crystal	symmetry	system	theory	result
HfPt5	Cmmm	-	rev-vdW-DF2	volume per atom 16 Å³/atom
hexagonal strontium copper germanide SrCuGe	No. 194	+1.6% (11$\bar{2}$0) biaxial strain	r²SCAN	lowest q = 0 optical phonon frequency ν$_{opt}$ (minus sign if imaginary) 64.64 cm^-1
orthorhombic Sn$_3$C$_2$Ge	No. 44	-	GGA-PBEsol	D(E) averaged from about 0.2 eV below to about 0.2 eV above E$_F$ 0.109 states/eV per atom; modulus of rigidity (Hill average) 54.35 GPa; isotropic Young's modulus in the Voigt–Reuss–Hill (VRH) scheme 136.6 GPa; Poisson's ratio from the Hill-averaged bulk and shear moduli 0.257; hardness (Vickers, empirical estimate) 8.208 GPa; longitudinal wave speed c$_L$ in a polycrystal 5.074 km/s
InGaAl3P5	R3m	-	r²SCAN	lowest q = 0 optical phonon frequency ν$_{opt}$ (minus sign if imaginary) 53.50 cm^-1; mean κ$_{lat}$ (T = 300 K) 35.58 W/(m·K); lattice thermal conductivity perpendicular to the c axis at 300 K 45.76 W/(m·K); lattice thermal conductivity (κ$_{xx}$ + κ$_{yy}$ + κ$_{zz}$)/3 at 300 K with one isotope per element 36.05 W/(m·K)